Q: What does PBEsol on rescaled r²SCAN geometries give for mode I cleavage on (110) in gold (#225) (cut between atomic planes 1.46 Å apart) (remark: not checked against measurements)?
A: The relaxed work of separation (both faces together, in the 1×1 cell) is 2.47 J/m², the rigid work of separation (both faces together, unrelaxed) is 2.61 J/m² and the peak traction (in rigid separation, estimated at r2SCAN's peak opening) is 16.4 GPa.